Computed values

At the SCAN level, ordered Sr0.5Ba0.5TiO3 (space group Fm-3m) (remark: doubtful: it includes the strain energy of another functional's geometry) shows a ΔE_f of -3.51 eV atom⁻¹. At the GGA-PBEsol level, zinc metastannate (space group R32) shows a ΔE_f of -1.61 eV atom⁻¹. At the GGA-PBE level, Dy2Fe2PtSi5 (space group Ibam) shows a ΔE_f of -0.74 eV atom⁻¹. In the lab, SiC (β, cubic, F-43m) shows a formation enthalpy of -65.3 kJ/mol (298 K). At the LAK level, silicon carbide (space group P-6m2) (remark: doubtful: it includes the strain energy of another functional's geometry) shows a ΔE_f of 1.27 eV atom⁻¹. According to r²SCAN, germanium carbide (space group P-6m2) has a ΔE_f of 1.65 eV atom⁻¹. According to GGA-PBEsol, LaZn3Si2 (space group P6/mmm) (initial space group P6/mmm) has a ΔE_f of -0.22 eV atom⁻¹. At the GGA-PBEsol level, Ag2PbGeTe4 (space group Ama2) shows a ΔE_f of -0.08 eV atom⁻¹. At the PBE+D3(BJ) level, ordered SnS1.25Se0.75 (space group Cm) (ordered, space group Cm, 46% unlike pairs) shows a ΔE_f of -0.46 eV atom⁻¹. At the GGA-PBE level, CrNbS2O10 (space group P4) (remark: doubtful: it includes the strain energy of another functional's geometry) shows a ΔE_f of -1.62 eV atom⁻¹. According to PBE+U, CuMnTiO4 (space group Imma) has a ΔE_f of -2.30 eV atom⁻¹. At the GGA-PBE level, niobium oxide phosphate (space group Cc) (remark: doubtful: the cell's symmetry or starting geometry may have kept it from a lower structure) shows a ΔE_f of -2.16 eV atom⁻¹. At the r²SCAN level, Au2AgSn2 (space group P3m1) shows a ΔE_f of -0.04 eV atom⁻¹. According to GGA-PBE, VMnAlC (space group P3m1) (ordered, space group P3m1, 17% unlike pairs) has a ΔE_f of -0.36 eV atom⁻¹. At the GGA-PBE level, Pb2ZrSnO6 (space group Pmm2) shows a ΔE_f of -1.95 eV atom⁻¹. According to r²SCAN, ordered Mn2In0.5Al0.5B2 (space group Cmmm) (ferromagnetic order) (remark: doubtful: it includes the strain energy of another functional's geometry) has a ΔE_f of -0.15 eV atom⁻¹. According to PET-OMAD-S (machine-learned potential), In2GaSb3 (space group I-4m2) has a ΔE_f of -0.08 eV atom⁻¹. At the rSCAN level, Rb3BiCl6 (space group Fm-3m) (remark: doubtful: it includes the strain energy of another functional's geometry) shows a ΔE_f of -1.75 eV atom⁻¹. At the GGA-PBEsol level, CoNi2B3 (space group Amm2) shows a ΔE_f of -0.36 eV atom⁻¹. At the GGA-PBEsol level, ordered W0.5Mo0.5 (space group Cmmm) (remark: doubtful: it includes the strain energy of another functional's geometry) shows a ΔE_f of 0.01 eV atom⁻¹. According to GGA-PBEsol, CsKSnF6 (space group P3m1) has a ΔE_f of -2.76 eV atom⁻¹. According to rev-vdW-DF2, PbSnH8 (space group Amm2) has a ΔE_f of 0.17 eV atom⁻¹. According to PET-OMAD-S (machine-learned potential), ZrAlC2 (space group P4/mmm) has a ΔE_f of -0.02 eV atom⁻¹. At the SevenNet-l3i5 (machine-learned potential) level, MgPb2O3 (space group P4mm) (remark: doubtful: it includes the strain energy of another functional's geometry) shows a ΔE_f of -1.45 eV atom⁻¹. At the GGA-PBEsol level, Zr2SiGe (space group Pmmm) shows a ΔE_f of -0.66 eV atom⁻¹.